DFT results

Compound, Case, Method, Remark, net Bader charge of the rhodium atom in the ground state [e], "Bader charge on Rh in the core-hole state, including the charge of the hole [e]"
bare Rh(111), "surface Rh atom (bonded to 9 Rh, and to Co of the adsorbate; level with the adsorbate-free surface's top heavy atom) beside intact adsorbed CoCp(CO)2, coverage 1.01 per nm²", r2SCAN on r2SCAN+rVV10 geometries, "at best metastable, as a reacted form is lower", -0.05, -0.16